* Ba2Au3Si [Pmm2]: DFT (PBEsol) lowest optical phonon at the zone centre (negative if imaginary) 50.59 cm⁻¹
* Cu3In [P63/mmc]: hybrid DFT (HSE06) (remark: doubtful: it includes the strain energy of another functional's geometry) formation energy 0.0 eV per atom